Computed values

formula & case & functional & remark & result \\
\hline
freestanding (011)-oriented Hf0.5Zr0.5O2 thin film 8 cation layers thick, cut from the ferroelectric orthorhombic Pca2_1 phase & polar axis c, Hf and Zr in alternate planes, at -1.5% biaxial strain, bare & r2SCAN+rVV10 & not checked against measurements; it may have no barrier to the lower form; only metastable & vacuum level (VL) offset of the +P face with respect to the −P face -2.03 eV \\
lone Hf adatom at a step of Ir(100) whose edge runs along a close-packed row & - & transition-state theory on RPBE with r2SCAN+rVV10's prefactor & the same calculation in r2SCAN+rVV10 missed its lab check on barriers & single-path rate of terrace migration by hopping at 25 °C 1.4e-07 s⁻¹; single-path rate of terrace migration by hopping at 100 °C 0.00099 s⁻¹; single-path rate of terrace migration by hopping at 250 °C 24 s⁻¹; single-path rate of terrace migration by hopping at 400 °C 6700 s⁻¹ \\